Calculated properties

* Mg₄P₆N₁₂Se (space group I4̄3m, no. 217): r²SCAN mean phonon frequency (Mg) 305 cm-1, mean phonon frequency (P) 592 cm-1, mean phonon frequency (N) 671 cm-1, mean phonon frequency (Se) 144 cm-1
* epsilon-Cu₃Sn (space group Cmcm, no. 63): r²SCAN mean on site force constant (Cu) 74 N/m, mean on site force constant (Sn) 129 N/m
* BaBi(SeO₃)₂Cl (space group Cmc2₁, no. 36): r²SCAN (remark: signs depend on the cell's orientation) electrons' part of the Pockels coefficient (r33) -1.76 pm/V, electrons' part of the Pockels coefficient (r51) 0.39 pm/V, electrons' part of the Pockels coefficient (r42) 0.51 pm/V, electrons' part of the Pockels coefficient (r23) 0.52 pm/V, electrons' part of the Pockels coefficient (r13) 0.35 pm/V
* Nb₅Si₃ (space group I4/mcm, no. 140): r²SCAN mean linear thermal expansion at 300 K 5.9 ppm/K, mean linear thermal expansion from 300 to 1000 K 6.5 ppm/K, fully quasi harmonic thermal expansion at 300 K 6.1 ppm/K, electrons part of thermal expansion 0.1 ppm/K, mean Gruneisen parameter at 300 K 1.58, thermal pressure at 300 K 3.6 MPa/K [lab value: linear thermal expansion coefficient 7.3 10⁻⁶/K]
* AgAl₅S₈ (space group F4̄3m, no. 216): r²SCAN highest phonon frequency 486 cm-1, highest longitudinal phonon frequency at gamma 482 cm-1, mean phonon frequency 263 cm-1, Debye temperature of the mean phonon frequency 505 K, widest phonon gap 33 cm-1, zero point energy 49.0 meV/atom
* Ba3Al5 (space group P63/mmc): r²SCAN rms displacement along one axis at 298 K (Ba) 0.138 Å, rms displacement along one axis at 298 K (Al) 0.121 Å
* LaAg5Te4 (space group Immm): r2SCAN+rVV10 (remark: has imaginary modes) most imaginary phonon frequency -23 cm-1
* PbNb₂O₆ (space group R3, no. 146): r²SCAN theoretical non-polar reference's band gap 3.17 eV
* SrCa₆O(PO₄)₄ (space group R3̄m, no. 166), holes: HSE06+SOC (remark: The holes are so heavy that they may hop rather than move in bands, which the calculation assumes) Seebeck coefficient at 600 K (doping 1e+18 per cm³) 815 μV/K, Seebeck coefficient at 600 K (doping 1e+19 per cm³) 617 μV/K, Seebeck coefficient at 600 K (doping 1e+20 per cm³) 418 μV/K, Seebeck coefficient at 600 K (doping 1e+21 per cm³) 213 μV/K
* antiperovskite Ni₃InN, electrons: HSE06+SOC Seebeck coefficient at 600 K (doping 1e+18 per cm³) 15 μV/K, Seebeck coefficient at 600 K (doping 1e+19 per cm³) 15 μV/K, Seebeck coefficient at 600 K (doping 1e+20 per cm³) 15 μV/K, Seebeck coefficient at 600 K (doping 1e+21 per cm³) 12 μV/K
* MoF₄ (space group P1, no. 1): r2SCAN+U+rVV10 spontaneous polarisation 34.4 μC/cm²
* Li₃SbO₄ (space group P2/c, no. 13), holes: r2SCAN+SOC Seebeck coefficient at 300 K (doping 1e+18 per cm³) 758 μV/K, Seebeck coefficient at 300 K (doping 1e+19 per cm³) 560 μV/K, Seebeck coefficient at 300 K (doping 1e+20 per cm³) 363 μV/K, Seebeck coefficient at 300 K (doping 1e+21 per cm³) 177 μV/K
* Ba3Sc2O5S (space group P4/mmm): r²SCAN nearest neighbours (Sc–O) 1.98 Å, nearest neighbours (Ba–O) 2.69 Å, nearest neighbours (Ba–S) 3.41 Å
* La₄CuO₇ (space group C2/m, no. 12), at 300 K: r²SCAN frequency below which heat is carried (50%) 56 cm-1, frequency below which heat is carried (90%) 195 cm-1
* Sr₂TeF₂ (space group I4/mmm, no. 139): r²SCAN mean phonon frequency (Sr) 126 cm-1, mean phonon frequency (Te) 84 cm-1, mean phonon frequency (F) 249 cm-1
* YNiGe₂ (space group Cmcm, no. 63): r²SCAN resistivity at 300 K (a) 22 μΩ cm, resistivity at 300 K (b) 42 μΩ cm, resistivity at 300 K (c) 22 μΩ cm